DFT results

dry ice (carbon dioxide); r2SCAN+rVV10; energy relative to the P42/mnm phase: -9.35 meV atom⁻¹
CSe2 (space group P42/mnm), started as P41212; r2SCAN+rVV10 (remark: doubtful: it includes the strain energy of another functional's geometry); energy relative to the P42/mnm phase: -7.84 meV atom⁻¹